Task: estimate the HSE06 hybrid DFT result for Si on In's site next to a vacancy of Ga in CuAu-I ordered InGaAs2 [P-4m2] (an ordered alloy, in its lowest form at each charge) (remark: it may have changed its form; not checked against measurements).
Answer: change in defect formation energy at -1.5% volumetric strain under hydrostatic deformation, charge state 0 -162 meV and formation energy at -2% (001) biaxial strain relative to the unstrained crystal, q = 0 -197 meV

Task: estimate the PBE0-D3(BJ) result for the gas-phase reaction NHI2 → NI2 + H (remark: not checked against measurements).
Answer: bond dissociation enthalpy, ΔH_298 341.8 kJ mol⁻¹ and reaction entropy change at 298 K, 1 bar 111 J/(mol K)

Q: What does HSE06 hybrid DFT give for Co in an interstitial position in m-ZrO2 (remark: a lower state may be missing; this method missed its lab check on levels)?
A: The zero-phonon energy for hole capture at a centre of charge +1 is 3.10 eV, the Franck-Condon shift dFC for capture of a hole by a center of charge +1 is 1.30 eV, the ⟨ħω⟩ (h⁺ capture, initial q = +1) is 64 meV, the Huang–Rhys factor S (lower bound, hole capture, q = +1) is 20.2, the classical barrier height Eb for nonradiative h⁺ capture at q = +1 is 0.62 eV and the emission peak energy for radiative hole capture in charge state +1 is 1.80 eV.

Task: estimate the transition-state theory on ωB97M-V//r2SCAN+rVV10 result for the reaction O-H* + HfCp2Me2 → O-Hf(C5H5)Me2* + CpH (HfCp2Me2 = bis(cyclopentadienyl)dimethylhafnium) on β-Si3N4(0001) surface terminated with 6.0 OH nm⁻² and 6.0 NH nm⁻² (10 Pa gas pressure, 1.50 nm² cell) (remark: r2SCAN+rVV10 missed its lab check on sticking probabilities; the slab has a lower form; with estimated vibrations).
Answer: log10 of the surface reaction rate constant relative to the adsorbed state, k in s⁻¹, T = 250 °C -4.9

Task: estimate the CCSD(T)//ωB97X-D3(BJ) result for the gas-phase dissociative ionization e⁻ + Ta(O)Me → TaMe⁺ + O + 2 e⁻ (remark: not checked against measurements; a large triples correction).
Answer: thermochemical threshold Eth(0 K) 15.02 eV

Task: estimate the LAK on r2SCAN geometries result for an O atom (bonded to 1 In, 1 Ga and 2 Zn; 3.74 Å from the defect) at an O vacancy holding one H (charge +1; as H on metal; the missing O was bonded to 1 In, 2 Ga and 1 Zn; nearest metals Ga at 1.8 Å, Zn at 1.9 Å, In at 2.6 Å, Ga at 2.9 Å and Ga at 3.3 Å) in amorphous In-Ga-Zn oxide (In:Ga:Zn = 1:3:6) (remark: such values missed their lab check; a learned potential made the glass; includes a lasting rearrangement of the glass).
Answer: ¹⁷O quadrupole coupling constant (C_Q) 3.24 MHz

Task: estimate the r2SCAN meta-GGA result for an In atom (bonded to 6 O; 2.89 Å from the defect) at interstitial H (charge -1; as a hydroxyl; nearest metals Ga at 2.5 Å, Ga at 2.6 Å, In at 2.7 Å, In at 2.7 Å and In at 2.8 Å) in amorphous multicomponent oxide with In, Ga and Zn cations in a mole ratio of 2:1:1 (remark: not checked against measurements; a learned potential made the glass; metals trap two of the electrons, and in HSE06 such forms are almost never as stable as charge +1; includes a lasting rearrangement of the glass; without the cell's charged background, about 0.2 eV higher per unit of positive charge; with the core hole its sign may differ).
Answer: initial-state indium 1s core-electron binding energy minus its mean value in the film without defects -0.59 eV and initial-state indium 1s core-electron binding energy minus that of the same atom without the defect 0.14 eV

Q: What does HSE06 ΔSCF on r2SCAN geometries give for a hydroxyl's O at interstitial H (charge -1; with two electrons trapped on metals) in InGaZnO4 quenched into the amorphous state at 3 K ps⁻¹ (remark: a learned potential made the glass; without the cell's charged background, about 0.2 eV higher per unit of positive charge; some sites may ionize in a larger cell; some sites aren't minima in HSE06; most sites include a lasting rearrangement of the glass; most sites are probably less stable than at charge +1)?
A: The O 1s core-level binding energy shift relative to the O average in the defect-free film, averaged over the 3 sites bonded to 1 In and 1 Zn is 0.15 eV and the O 1s core-level binding energy shift relative to the O average in the defect-free film, averaged over the 3 sites bonded to 1 In and 2 Zn is 0.71 eV.